Computed values

Crystal; Symmetry; Case; Theory; Remark; Isotropic component of the aluminum-27 hyperfine interaction [MHz]; Axial part b of the aluminum-27 hyperfine interaction (A∥ = A_iso + 2b) [MHz]
alpha-Al2O3; R-3c, no. 167; rhenium replacing aluminum (Re_Al), charge +2, spin 1, about C1 symmetry, nucleus: Al with 6 O at 1.84 to 1.96 Å, 3.33 Å from the atom with the most spin, the lower in axial coupling's size of 2 such; HSE06; the isotropic part lacks core polarization; 6.96; 1.01
AlN; -; silicon replacing aluminum adjacent to a vacant nitrogen site (Si_Al–Vac_N), charge +1, spin 1/2, about Cs symmetry, nucleus: Al with 3 N at 1.87 to 1.89 Å, 3.2 Å from the atom with the most spin; PBEsol on HSE06 geometries; the isotropic part lacks core polarization; 73.0; 7.38
monoclinic ZrO2; P2_1/c, no. 14; aluminum replacing zirconium adjacent to carbon replacing oxygen (Al_Zr–C_O), charge +2, spin 1/2, on the O site with 3 Zr at a mean 2.09 Å, about C1 symmetry, nucleus: Al with 4 O at 1.81 to 1.94 Å and 1 C at 1.94 Å, part of the defect, 1.94 Å from the atom with the most spin; PBEsol on HSE06 geometries; the isotropic part lacks core polarization; 103; 7.35
ZrSiO4; I41/amd; Al on Si's site, charge 0, spin 1/2, about Cs symmetry, nucleus: Al with 4 O at 1.70 to 1.82 Å, part of the defect, 1.82 Å from the atom with the most spin; PBEsol on HSE06 geometries; "a lower, rearranged state exists; the isotropic part lacks core polarization"; -18.1; 0.77
o-HfO2; Pca2_1, no. 29; aluminum replacing hafnium adjacent to nitrogen replacing oxygen (Al_Hf–N_O), charge +3, spin 1/2, on the O site with 3 Hf at a mean 2.10 Å, about C1 symmetry, nucleus: Al with 4 O at 1.79 to 1.89 Å, 1 N at 1.95 Å and 2 Hf at 2.89 to 2.91 Å, part of the defect, 1.95 Å from the atom with the most spin; HSE06; "the electron may be partly the host's own; the isotropic part lacks core polarization"; 31.8; 5.24